When NiCu₃ in C2/m is calculated with r2SCAN (remark: metallic, and in good metals electrons carry most of the heat), the κ_e (Wiedemann–Franz, 300 K) is 260 W/m·K, the B/G is 2.79, the longitudinal wave speed c_L is 5.35 km s⁻¹, the sound velocity v_T (shear mode) is 2.64 km s⁻¹, the average elastic wave velocity v_m is 2.96 km s⁻¹, the Debye characteristic temperature is 395 K and the minimum lattice thermal conductivity κ_min is 1.2 W/m·K. We ran r2SCAN on Ca₂RuP₄ in P2₁/c and found that its B/G is 1.57, its longitudinal wave speed c_L is 6.66 km s⁻¹, its sound velocity v_T (shear mode) is 3.91 km s⁻¹, its average elastic wave velocity v_m is 4.33 km s⁻¹, its Debye characteristic temperature is 481 K and its minimum lattice thermal conductivity κ_min is 1.1 W/m·K. We ran r2SCAN on the 119Sn Mössbauer parameters of SrSn₂ in R3̄m and found that its δ(Sn) relative to CaSnO₃ or SnO₂ is 2.05 mm/s, its quadrupolar splitting for Sn is 1.04 mm/s, its tin electric field gradient (V_zz) is -12.6 ×10²¹ V/m² and its EFG asymmetry parameter η at the Sn site is 0.00. We ran r2SCAN on TaNiAu₂ in P4mm and found that its dip position in the reflection spectrum is 460 nm and its R_min at the reflectivity dip is 43 %. When Sn2SiS4 in P21/c is calculated with r2SCAN+rVV10, the Sn 5s orbital occupancy per atom is 1.9, the centroid of the occupied Sn 5s PDOS (E_VBM = 0) is -4.98 eV, the Sn 5p orbital occupancy per atom is 1.6, the Si 3p orbital occupancy per atom is 2.2, the S 3p orbital occupancy per atom is 4.6 and the centroid of the occupied S 3p PDOS (E_VBM = 0) is -2.72 eV. We ran r2SCAN on ordered Ba₀.₅Sr₁.₅Mg in P4mm and found that its volume per atom is 45.1 Å³/atom. We ran r2SCAN on Hf₂Ni₄ZnAl in P3̄m1 and found that its E_f is -0.54 eV atom⁻¹. When Li3Mn2CrO6 in C2/m is calculated with r2SCAN+U, the m_e* is 3.70 m₀.